Simulation summary

* non-crystalline In–Ga–Zn oxide with [In]:[Ga]:[Zn] = 5:1:6, Zn atom (bonded to 4 O at 1.91 to 1.98 Å), no defects, quench #6: r²SCAN (remark: such values missed their lab check; a learned potential made the glass) ⁶⁷Zn quadrupole coupling C_Q (eQV_zz/h) -7.9 MHz, η (EFG) 0.29
* gas-phase abstraction Rh(EtCp)(chd) + Br → Rh(cyclo[CH2CHCHCHCHCH])(EtCp) + HBr, chd: 1,3-cyclohexadiene: transition-state theory with Eckart tunneling on PW6B95-D3(BJ)//ωB97X-D3(BJ) (remark: not checked against measurements; overstated, as the saddle lies below the reactants) decadic logarithm of the reaction rate constant in cm³ per molecule per second at 100 °C in the high-pressure limit -9.6, decadic logarithm of the reaction rate constant in cm³ per molecule per second at 200 °C in the high-pressure limit -9.6, decadic logarithm of the reaction rate constant in cm³ per molecule per second at 300 °C in the high-pressure limit -9.8, decadic logarithm of the reaction rate constant in cm³ per molecule per second at 400 °C in the high-pressure limit -10.1
* Mg-doped GaAlAs2 (P-4m2, 6.25% of Al sites substituted, 6.8×10²⁰ cm⁻³), atomically ordered alloy, neutral dopants on a regular lattice, r2SCAN cell of the dopant-free crystal, SOC off: r²SCAN (remark: the same calculation in HSE06 missed its lab check) blue shift of the absorption edge 0.223 eV, hole optical mass 0.504 mₑ, ω_p (unscreened) 1.37 eV
* a-HfO2 with F coverage of 6.7 nm⁻², C atom (bonded to 2 H and 2 C; one of 2 alike) of intact adsorbed Ru(EtCp)2, at a coverage of 0.84/nm²: HSE06 ΔSCF on r²SCAN+rVV10 geometries (remark: not checked against measurements; one small patch, and a learned potential made the glass; the surface is metastable, as it has a lower form) core-level C 1s binding-energy shift (relative to C bonded to 2 H and 2 C in gaseous Ru(EtCp)2) -0.21 eV
* amorphous In-Ga oxide (In:Ga = 1:5), O atom (bonded to 1 In and 2 Ga; 2.85 Å from the defect) (the higher in coupling of 2 such) at an O vacancy holding two H (charge +2; as one H on metal and a hydroxyl; the missing O was bonded to 3 Ga; nearest metals Ga at 1.9 Å, Ga at 1.9 Å, Ga at 3.1 Å, Ga at 3.8 Å and Ga at 3.9 Å): LAK on r²SCAN geometries (remark: such values missed their lab check; a learned potential made the glass) C_Q(¹⁷O) 6.66 MHz
* (10-14) surface of MgCl2, reaction Mg(CH3COO)2* → Mg vacancy + Mg(CH3COO)2(g) at a top Mg atom (originally bonded to 5 Cl), surface area of 1.56 nm² per cell: ωB97M-V//r²SCAN+rVV10 (remark: not checked against measurements) etch product desorption energy 3.41 eV
* a 5-atom Sn cluster on bare ZrN(100), unreacted with the surface: r²SCAN+rVV10 (remark: this method missed its lab check) energy change on going from the flat-lying to the heaped or upright form 0.59 eV
* atomic Al adsorbed on Al/Sc-terminated Al3Sc(111) precovered with 15.3 Al per nm², in-plane cell area 2.03 nm²: rev-vdW-DF2 (remark: this method missed its lab check on clean surfaces; an adsorbed state may be short-lived) formation energy relative to Al(s) 0.39 eV